Computed values

* Pd8In(110) slab [I4/mmm], 11.8 Å film: LDA electron work function 5.29 eV
* TiPt5(100) slab [Cmmm], 9.7 Å film: HSE06 electron work function 5.09 eV